DFT results

Formula	Functional	Remark	Result
orthorhombic LiC(101) covered by hexagonal MgB2(10-10)	r²SCAN+rVV10 with HSE06 band edges	this method failed a lab check: a barrier's change between two metals on one substrate	n-type SBH 0.64 eV; p-type SBH 4.00 eV
Pd(111)/cubic perovskite-structured KTaO3(110)	r²SCAN+rVV10	-	equilibrium interfacial distance d0 1.92 Å
cubic MgSe(100) covered by cubic Laves phase ZrW2(100)	r²SCAN+rVV10	-	shortest distance across the interface 2.69 Å; interface dipole Δ 0.84 eV
monolayer SnS on Co(10-10)	r²SCAN+rVV10	the sheet didn't stay whole	unrelaxed W_sep 2.187 J m-2; monolayer–substrate separation 1.718 Å; work function Φ of the contact 4.834 eV; VL shift on addition of the two-dimensional layer -0.949 eV